DFT results

According to ωB97X, Zn3Ga3Te2SeI3 (P31m, trigonal) (on the lattice of Hg3Ga3Te2SeI3) has a calculated smallest valence-to-conduction band gap at the same k-point of 5.926 eV.